## ScAlO3 (R32), In substituting for Al, 1 in 8
r²SCAN results
remark: doubtful: it includes the strain energy of another functional's geometry
ΔE$_{sub}$: 3.9 eV

## Ru$_2$NbTi (P4/mmm, No. 123), $\mathrm{Au_{Ru}}$ center, 1 in 16
MACE-MPA-0 (machine-learned potential) results
remark: doubtful
ΔE$_{sub}$: 1.5 eV

## MoTaS$_4$ (P$\bar{6}$m2, No. 187), $\mathrm{Nb_{Ta}}$ center, 1 in 4
PBE+D3(BJ) results
ΔE$_{sub}$: 0.0 eV

## Zr2CN (R-3m), Nb substituting for Zr, 1 in 14
r²SCAN results
ΔE$_{sub}$: 1.2 eV